Simulation summary

Formula  Space group  Method  Average nearest-neighbor distance around In (CN = 4) [Å]  Average nearest-neighbor distance around Sc (CN = 4) [Å]
ScInGaAlN4  Pm, #6  PBE  2.170  2.096